DFT results

| crystal | theory | distance to the nearest Ru atom (at its lowest site) [Å] | height above the clean surface's outermost atom (at its lowest site) [Å] | Bader charge (at its lowest site) [e] | magnitude of its Hirshfeld spin moment (at its lowest site) [μB] | energy in the hcp hollow less that in the fcc hollow [eV] |
|---|---|---|---|---|---|---|
| a single Cl adatom on Ru(0001) | r2SCAN+rVV10 | 2.47 | 1.93 | -0.48 | 0.00 | 0.037 |